First-principles data

formula & space group & functional & EFG V$_{zz}$ (Ge) [×10²¹ V/m²] & EFG asymmetry parameter η at the Ge site & Ge quadrupolar coupling magnitude [MHz] & highest pure quadrupole resonance frequency of germanium [MHz] & EFG V$_{zz}$ (As) [×10²¹ V/m²] & EFG asymmetry parameter η at the As site \\
\hline
tetragonal SrRh$_{2}$GeAs & I4mm, tetragonal & r2SCAN meta-GGA & 8.03 & 0.00 & 38.0 & 6.34 & 5.41 & 0.00 \\